Simulation summary

- Pb<sub>7</sub>SSe<sub>5</sub>Te (R3m), -1.5% uniaxial strain along [0001]: DFT-r2SCAN average volume per atom 29.6 Å³ per atom
- PdInF<sub>6</sub> (P-1), -1.2% uniaxial strain along [100]: DFT-PBEsol (remark: doubtful: the average over energy may be far from the value at the Fermi level itself, and can even change the other way) D(E) averaged from about 0.2 eV below to about 0.2 eV above E<sub>F</sub> 0.590 states/eV per atom